PBEsol-1/2 on Se 4p predicts that ordered Mg0.5Zn0.5Se [Pmn21] (shells: Se 4p) has a PBEsol-1/2 lowest direct bandgap relative to the fundamental bandgap (Se 4p corrected) of 0.00 eV.